Computed values

## shorted metal-ferroelectric-metal structure of Pca2_1 Hf<sub>0.5</sub>Zr<sub>0.5</sub>O<sub>2</sub>(111) with Ru(0001) as top and bottom electrodes, 6 cation planes thick, ordered alloy, hcp Ru strained to fit the film, abrupt single-domain model, polarization counted from cubic fluorite, polarized from bottom to top, with one added O atom just above cation plane 5 from the bottom (by its place in the cubic fluorite), one per 45 Å², neutral cell, planes counted from the interface that the polarization points away from
r2SCAN+rVV10 results
remark: not checked against measurements
defect-induced band-edge shift in cation plane 1 (referenced to E<sub>F</sub>): -0.04 eV
defect-induced band-edge shift in cation plane 2 (referenced to E<sub>F</sub>): -0.10 eV
defect-induced band-edge shift in cation plane 3 (referenced to E<sub>F</sub>): -0.16 eV
defect-induced band-edge shift in cation plane 4 (referenced to E<sub>F</sub>): -0.22 eV
defect-induced band-edge shift in cation plane 5 (referenced to E<sub>F</sub>): -0.31 eV
defect-induced band-edge shift in cation plane 6 (referenced to E<sub>F</sub>): -0.26 eV